Task: estimate the PBEsol result for monoclinic HfTi3Se8 (C2/m) ((001) in-plane biaxial strain of +1.5%).
Answer: E_strain 2.710 meV/atom and avg. in-plane stress (+ = tension) 1.450 GPa